{"compound": "SrMnRhGe2(100)", "space_group": "I-4m2", "system": "6.2 Å slab", "method": "DFT (r2SCAN)", "calculated band gap [eV]": 0.00}
{"compound": "Hf2C(11-20)", "space_group": "R-3m", "system": "6.5 Å slab", "method": "DFT (r2SCAN)", "remark": "doubtful: the average over energy may be far from the value at the Fermi level itself, and can even change the other way", "DOS near EF (about ±0.2 eV) [states/eV per atom]": 0.765}
{"compound": "Rb2GeClBr3", "space_group": "Immm", "system": "(100) surface, 7.8 Å film", "method": "DFT (r2SCAN)", "surface energy σ [J/m^2]": 0.19}
{"compound": "Ta3Nb4C2N5", "space_group": "P3m1", "method": "r²SCAN+SOC", "heat of formation [eV atom⁻¹]": -1.06}
{"compound": "hcp yttrium", "space_group": "P6_3/mmc", "system": "Sc_Y center, on 1 of 36 sublattice sites", "method": "TM", "DOS near EF (about ±0.4 eV) [states/eV per atom]": 1.699}
{"compound": "Sc2PdZn5", "space_group": "P2_1/m", "system": "Hf_Sc center (10-fold site), on 1 of 8 sublattice sites", "method": "DFT (PBEsol)", "ΔE_sub [eV]": 0.48}
{"compound": "CrSbSe3", "space_group": "Pnma", "method": "mBEEF", "maximum spin magnetic moment on a single atom [μB]": 3.203}
{"compound": "FeCoNiB3", "space_group": "Cm", "system": "Cu substituting for Ni (site 2 of 2), 1 in 6", "method": "DFT (r2SCAN)", "remark": "doubtful: the cells may be in different spin or electronic states, so their differences needn't come from the stated change", "DOS spin polarization near EF [%]": -7.05, "net μ_spin per cell [μB]": 9.634, "maximum spin magnetic moment on a single atom [μB]": 1.699}
{"compound": "Au3In4", "space_group": "C2/m", "system": "Au_i^{0} center, 28-atom host supercell", "method": "DFT (r2SCAN)", "DOS near EF (about ±0.4 eV) [states/eV per atom]": 0.328}
{"compound": "Nb2VB6", "space_group": "R-3m", "method": "DFT (LDA)", "remark": "doubtful: it includes the strain energy of another functional's geometry", "heat of formation [eV atom⁻¹]": -0.73}
{"compound": "Ga4NPAs2", "space_group": "P-4m2", "system": "Ge_As center, on 1 of 8 sublattice sites", "method": "SOGGA", "calculated energy separation between the highest filled and lowest empty states [eV]": 0.000}
{"compound": "GaAl4As3Sb2", "space_group": "I-4m2", "method": "r²SCAN-L", "electron effective mass m* [m0]": 0.14}
{"compound": "Ti3PtSi4", "space_group": "Pm", "system": "V_Si^{0} center (site 3 of 4), 32-atom host supercell", "method": "HISS", "DOS near EF (about ±0.4 eV) [states/eV per atom]": 0.337}
{"compound": "Sc4BiTe3", "space_group": "Pmm2", "method": "r²SCAN+SOC", "DOS near EF (about ±0.4 eV) [states/eV per atom]": 0.606}
{"compound": "Ir2Rh", "space_group": "Immm", "method": "HISS", "calculated band gap [eV]": 0.00}
{"compound": "CaRuGa2", "space_group": "R-3m", "system": "(11-20) surface, 10.5 Å film", "method": "WC", "WF [eV]": 3.93}